Task: estimate the r2SCAN result for Hf4Os3Ir (Im-3m).
Answer: shear modulus 92 GPa and Young's modulus 244 GPa

Task: estimate the r²SCAN+rVV10 result for Hg3O2 (P21/c).
Answer: shear modulus 11.9 GPa and Young's modulus 32.6 GPa

Q: What does r2SCAN give for EuPdZn (Pnma)?
A: The shear modulus is 22 GPa and the Young's modulus is 60 GPa.

Q: What does r2SCAN give for full-Heusler LiPd2Si?
A: The shear modulus is 49 GPa and the Young's modulus is 132 GPa.

Task: estimate the PBE result for Cr3Si-type Nb3Rh.
Answer: shear modulus 88 GPa and Young's modulus 230 GPa

Q: What does r2SCAN give for Li2EuGeS4 (I-42m)?
A: The shear modulus is 27 GPa and the Young's modulus is 67 GPa.

Q: What does PBE give for Sm2Rh11 (P-3m1)?
A: The shear modulus is 67 GPa and the Young's modulus is 178 GPa.

Task: estimate the r2SCAN result for Y3Mg3NiSi2 (P-62m).
Answer: shear modulus 53 GPa and Young's modulus 128 GPa

Q: What does r2SCAN give for LiPaO3 (P63/mmc)?
A: The shear modulus is 80 GPa and the Young's modulus is 210 GPa.

Q: What does r2SCAN give for LuPtBe (P63/mmc)?
A: The shear modulus is 30 GPa and the Young's modulus is 84 GPa.

Task: estimate the r2SCAN result for L12 LuPt3 (Pm-3m).
Answer: shear modulus 86 GPa and Young's modulus 226 GPa

Task: estimate the r²SCAN+U result for Al3CrO6 (R3).
Answer: shear modulus 152.2 GPa and Young's modulus 379 GPa

Task: estimate the r2SCAN result for Hf3AlC2 MAX phase.
Answer: shear modulus 131 GPa and Young's modulus 311 GPa

Q: What does r²SCAN+rVV10 give for potassium cuprate(III) (KCuO2) (Cmcm)?
A: The shear modulus is 20 GPa and the Young's modulus is 51 GPa.

Task: estimate the r²SCAN+rVV10 result for TiAsSe (P4/nmm).
Answer: shear modulus 43 GPa and Young's modulus 114 GPa

Task: estimate the r2SCAN result for lanthanum orthovanadate (LaVO4) (I41/a) (no spin).
Answer: shear modulus 48 GPa and Young's modulus 129 GPa

Q: What does r2SCAN give for MgZrGe (P4/nmm)?
A: The shear modulus is 62 GPa and the Young's modulus is 154 GPa.

Q: What does r2SCAN give for MnRhPtZn (P4mm)?
A: The shear modulus is 58 GPa and the Young's modulus is 158 GPa.

Task: estimate the PBE result for Li2Rh2Be15 (P-6m2).
Answer: shear modulus 110 GPa and Young's modulus 252 GPa

Q: What does r²SCAN+rVV10 give for Ag4PbHgO4 (C2)?
A: The shear modulus is 13 GPa and the Young's modulus is 36 GPa.

Task: estimate the r2SCAN result for NiPtTe2 (R-3m).
Answer: shear modulus 18 GPa and Young's modulus 48 GPa

Task: estimate the r²SCAN+rVV10 result for KYGeS4 (P21).
Answer: shear modulus 18 GPa and Young's modulus 44 GPa

Q: What does r2SCAN give for MnRhIr2Si2 (Pm)?
A: The shear modulus is 64 GPa and the Young's modulus is 173 GPa.

Task: estimate the r²SCAN+rVV10 result for Tl2PtS2 (Pbam).
Answer: shear modulus 10.9 GPa and Young's modulus 30.4 GPa

Q: What does r²SCAN+rVV10 give for Ruddlesden-Popper K3Zn2F7?
A: The shear modulus is 29 GPa and the Young's modulus is 76 GPa.

Task: estimate the r2SCAN result for LaBO3 (Pnma).
Answer: shear modulus 52 GPa and Young's modulus 134 GPa

Task: estimate the r2SCAN result for B2 CaTl.
Answer: shear modulus 20 GPa and Young's modulus 51 GPa

Q: What does r²SCAN+rVV10 give for Cs2TlCl6 (Fm-3m)?
A: The shear modulus is 4 GPa and the Young's modulus is 10 GPa.

Q: What does r2SCAN give for Hf2Zr2Zn3 (I4/mmm)?
A: The shear modulus is 50 GPa and the Young's modulus is 132 GPa.

Q: What does r2SCAN give for scandium(III) fluoride (ScF3) (P6/mmm)?
A: The shear modulus is 37 GPa and the Young's modulus is 94 GPa.

Q: What does r²SCAN+rVV10 give for ordered K0.5Na0.5AsTeO6 (P2)?
A: The shear modulus is 37 GPa and the Young's modulus is 95 GPa.

Q: What does r2SCAN give for Gd3Ni2 (R-3)?
A: The shear modulus is 15 GPa and the Young's modulus is 41 GPa.